FeCoNi2 [R-3m], -1% biaxial strain in the (0001) plane; r2SCAN meta-GGA; calculated band gap 0.00 eV